Simulation summary

compound  space group  theory  result
tetragonal Fe5Co4  #139  r2SCAN  density of states at the Fermi energy 0.43 per eV per atom
K2LiAsS4  Fddd  r2SCAN+SOC  hole-band spin splitting 0.00 meV; VB spin-splitting coefficient α 0.00 eV Å; conduction-band spin splitting 0.00 meV; spin-splitting parameter α of the conduction band 0.00 eV Å
cubic rubidium hexachloroplumbate  #225  r2SCAN+rVV10  bulk-to-shear modulus ratio 1.95; longitudinal sound velocity 2.83 km/s; shear wave velocity 1.56 km/s; Debye-averaged speed of sound 1.74 km/s; Debye temperature (Θ_D) 169 K; κ_min 0.35 W/m·K
tetragonal TaW4  #87  r2SCAN  plasma frequency ω_p 6.59 eV; root-mean-square Fermi velocity 8.71 ×10⁵ m/s; ρλ 10.6 ×10⁻¹⁶ Ω m²; plasma frequency along the direction where it is lowest 6.55 eV; plasma frequency along the direction where it is highest 6.66 eV; resistivity scaling figure of merit ρλ for the best axis 10.4 ×10⁻¹⁶ Ω m²
triclinic C5H7N3OS  #2  r2SCAN+rVV10 shifted to the HSE06 gap  zero-frequency electronic refractive index 1.78; electronic dielectric constant 3.16; index of refraction n for 589 nm light 1.82; long-wavelength Δn 0.441; birefringence value (Δn) at λ = 589 nm 0.490; V-number 28
triclinic C13H8Br3NO  #2  r2SCAN+rVV10  average electron effective mass 8.70 m0
rhombohedral Cs2YCd3F12  #166  r2SCAN  reflectivity (450 nm) 2 %; reflectivity (550 nm) 2 %; reflectivity (633 nm) 5 %; reflectivity (650 nm) 5 %
monoclinic YCuSnTe3  #11  r2SCAN+rVV10 shifted to the HSE06 gap  computed absorption threshold measured from the band-gap energy 0.73 eV; E_onset (direct absorption, α = 10/μm) 1.93 eV; direct contribution to the absorption coefficient at 589 nm 18 per μm; theoretical maximum power conversion efficiency of a 0.5 μm thick solar cell from direct absorption 17.3 %
Cs4(HSeO4)(HSO4)3  P1  r2SCAN  principal component of the electric field gradient at the selenium site 10.8 ×10²¹ V/m²; EFG asymmetry parameter η at the Se site 0.31
La4AsNSe2  P2/m  r2SCAN+rVV10  density of states at the Fermi energy 0.37 per eV per atom
Zr5CoZn4  P4/mmm  r2SCAN  plasma frequency ω_p 2.35 eV; root-mean-square Fermi velocity 2.90 ×10⁵ m/s; ρλ 27.6 ×10⁻¹⁶ Ω m²; plasma frequency along the direction where it is lowest 1.77 eV; plasma frequency along the direction where it is highest 2.60 eV; resistivity scaling figure of merit ρλ for the best axis 22.9 ×10⁻¹⁶ Ω m²
DySe2  P4/nmm  r2SCAN  elastic modulus c11 140 GPa; elastic modulus c12 72.3 GPa; elastic modulus c13 43.8 GPa; elastic modulus c33 159 GPa; elastic modulus c44 40.3 GPa; elastic modulus c66 31.1 GPa
trigonal FrPbBiCl6  #149  r2SCAN+rVV10 shifted to the HSE06 gap  zero-frequency electronic refractive index 1.82; electronic dielectric constant 3.33; index of refraction n for 589 nm light 1.88; long-wavelength Δn 0.012; birefringence value (Δn) at λ = 589 nm 0.015; V-number 22
orthorhombic Sc2NiPt2Zn  #72  r2SCAN  product of resistivity and electron mean free path along the least favourable axis 41.4 ×10⁻¹⁶ Ω m²
orthorhombic NbWB2  #26  r2SCAN  Fermi-level density of states g(E_F) in the presence of SOC 0.37 per eV per atom; SOC-corrected cohesive energy 7.20 eV per atom
Sc5Ni2Sn  I4/mcm  r2SCAN  V/N 20.1 Å^3/atom
Ag3RuO4  P4122  r2SCAN  in-plane (ab) electron effective mass 2.8 m0; c-axis electron effective mass 1.0 m0
cubic Y4SnBi3  #221  r2SCAN+rVV10  4d orbital population per Y atom (occupied states) 2.0; 5s orbital population per Sn atom (occupied states) 1.4; centre of gravity of the occupied Sn 5s states with respect to the Fermi energy -6.77 eV; 5p orbital population per Sn atom (occupied states) 3.1; centre of gravity of the occupied Sn 5p states with respect to the Fermi energy -1.17 eV; 6s orbital population per Bi atom (occupied states) 1.6
RbAuBr2Cl  C2/m  r2SCAN+rVV10  c-axis electron effective mass 0.069 m0; conduction-band effective mass along b 0.21 m0
CaLaO2(O2)  Cm  r2SCAN shifted to the HSE06 gap  refractive index at 589 nm in a direction 40° from the a axis 2.71; real part of the refractive index for E ∥ b at 589 nm 2.83; principal refractive index at 589 nm (axis inclined 31° to c) 2.95
triclinic C16H13NO4  #2  r2SCAN+rVV10  energy above the convex hull 333 meV/atom; atomisation energy per atom 5.10 eV per atom; volumetric mass density 1.52 g/cm³
tetragonal HfZr2Pd2  #127  r2SCAN  heat of formation -0.51 eV per atom
tetragonal Li2Pd2Cd2InSn  #115  r2SCAN  product of resistivity and electron mean free path along the least favourable axis 13.7 ×10⁻¹⁶ Ω m²
monoclinic Sr2AgGa  #11  r2SCAN  mean net atomic charge of Sr from Bader analysis 1.28 e; mean net atomic charge of Ag from Bader analysis -1.22 e; mean net atomic charge of Ga from Bader analysis -1.35 e
triclinic Tl2URu3O12  #1  r2SCAN  5f orbital population per U atom (occupied states) 2.5; centre of gravity of the occupied U 5f states with respect to the Fermi energy -2.60 eV; 4d orbital population per Ru atom (occupied states) 5.5; centre of gravity of the occupied Ru 4d states with respect to the Fermi energy -4.50 eV; 2p orbital population per O atom (occupied states) 4.7; centre of gravity of the occupied O 2p states with respect to the Fermi energy -3.44 eV
orthorhombic YGe  #62  r2SCAN  interband imaginary permittivity ε″ at 3 eV 17; interband imaginary permittivity ε″ at 5 eV 12
Li6Fe5O12  C2  HSE06  computed lowest direct bandgap 1.54 eV
tetragonal LaTiGe  #129  r2SCAN  G 40.2 GPa; Young's modulus of elasticity 99.7 GPa; Poisson's coefficient ν 0.24; volumetric mass density 6.02 g/cm³; bulk modulus (K) 63.0 GPa; Ranganathan–Ostoja-Starzewski anisotropy index 0.36
monoclinic Ag2In2GeO6  #12  r2SCAN  elastic modulus c11 220 GPa; elastic modulus c12 78.4 GPa; elastic modulus c13 44.6 GPa; elastic modulus c22 213 GPa; elastic modulus c23 40.4 GPa; elastic modulus c33 215 GPa
rhombohedral Na3Mn3CrS8  #166  r2SCAN  principal component of the electric field gradient at the sodium site -0.65 ×10²¹ V/m²; EFG asymmetry parameter η at the Na site 0.02; size of the Na NMR quadrupolar coupling C_Q 1.64 MHz; highest Na NQR frequency 0.820 MHz; principal component of the electric field gradient at the manganese site -0.82 ×10²¹ V/m²; EFG asymmetry parameter η at the Mn site 0.92
monoclinic C6H14Cl2CuN6O4  #14  r2SCAN+rVV10  mean Cu Bader volume 12.0 Å^3; mean C Bader volume 5.4 Å^3; mean O Bader volume 15.7 Å^3; mean N Bader volume 15.2 Å^3; mean H Bader volume 3.5 Å^3; mean Cl Bader volume 30.8 Å^3
triclinic C16H38Br2N2O2  #2  r2SCAN+rVV10  electron effective mass at 25° from [1−10] 0.72 m0; electron effective mass at 4° from [10−1] 1.4 m0; electron effective mass at 6° from [111] 2.2 m0